[hybrid DFT (HSE06)] C dangling bond (backed by three C, a C on a Si site of the top layer) with As in place of the C near the interface of SiO2 on the polar faces of 4H-SiC (model 4), 1.1 Å from the SiO₂/4H-SiC(0001) Si-face interface (interface 1), on the 4H-SiC side (remark: one site in one model): net spin magnetic moment in charge state +1 = 1 μB, minimum bond length at the As atom (As–C bond), charge state +1 = 1.922 Å, IAO charge of the As atom, charge state +1 = 0.97 e, largest Hirshfeld-projected spin on any one atom, an As atom, charge state +1 = 0.51 μB